Simulation summary

crystal & functional & remark & result \\
\hline
gas-phase reaction Mo(OiPr)6 + NH3 → Mo(NH2)(OiPr)5 + iPrOH & PBE0-D3(BJ) & not checked against measurements; the barrier from the reactants' complex may be much higher & one-step activation enthalpy at 298 K relative to the separated reactants 92.0 kJ/mol; Eyring activation entropy of one step at 298 K and 1 bar, with separated reactants as reference -190 J/(mol K) \\
gas-phase abstraction reaction of H atoms with AlH(CH₃)₂ to give AlH(CH₂)(CH₃) and H₂ & CCSD(T)//ωB97X-D3(BJ) & the same calculation in ωB97M-V missed its lab check on activation energies & enthalpy of activation at 298 K (doublet pathway, from separated reactants) 28.9 kJ/mol \\